[PBE+D3] ZnSiO3 (space group R32), uniaxially strained by -2% along [0001]: calculated minimum direct energy gap = 3.748 eV
[PBE0] Au3AsS3 (space group R3c): calculated minimum direct energy gap = 2.957 eV
[LDA] Ga2ScYN4 (space group R-3m), at the lattice parameters of YScIn2N4: calculated minimum direct energy gap = 1.513 eV
[PBE+D3] In3GaSe2S2 (space group P3m1), -1.5% biaxial strain in the (0001) plane: calculated minimum direct energy gap = 0.870 eV
[HSE06] ordered Sn0.5Si0.5O2 (space group Cmmm): calculated minimum direct energy gap = 3.663 eV
[HSE06@PBE] ordered MgTe0.25Se0.75 (space group P-43m): calculated minimum direct energy gap = 2.940 eV
[PBE+D3(BJ)] TeCrO6 (space group Pm), at the lattice parameters of WCrO6: calculated minimum direct energy gap = 0.983 eV
[PBE0@PBE] gamma-PbCsI3: calculated minimum direct energy gap = 3.976 eV